Simulation summary

Cu2Sb-type MnAlGe (P4/nmm), (100) surface, 3.8 Å film by DFT-PBE => net magnetic moment μ 0.99 μ_B/atom
KRb2Au3Sb2 (No. 166), neutral gold monovacancy, 32 atoms per supercell, pure elements as reference by PBE+D3(BJ) (remark: doubtful: it includes the strain energy of another functional's geometry) => E_form 1.00 eV
tetragonal perovskite SrHfO3 by DFT-PBEsol => mean electronic dielectric constant ε∞ 4.444, directionally averaged long-wavelength refractive index 2.108, optical anisotropy Δn (ne − no) 0.033
TiSnSe4 (No. 10), 2D sheet, 1-layer-thick film by PBE+D3(BJ) => cleavage energy Ecl 0.41 J/m²